Q: What does HSE give for the (100) surface of Na2O2·8H2O (space group C2/c) (H termination above O, from the bulk band edges)?
A: The electron affinity is -0.1 eV.

Task: estimate the HSE result for the (01-1) surface of Mo6NaCl13 (space group P-1) (Na (out of NaCl) termination above Cl (out of NaCl) and Cl, from the bulk band edges).
Answer: electron affinity 3.3 eV

Q: What does HSE give for the (10-12) surface of Rb3Sb2Br9 (space group P-3m1) (a half-occupied layer of Br termination above Sb, from the bulk band edges)?
A: The electron affinity is 3.8 eV.

Q: What does HSE give for the (001) surface of ZnCuAgSiTe4 (space group I-4) (Ag (out of AgCu) termination above 2 Te, from the bulk band edges)?
A: The electron affinity is 3.7 eV.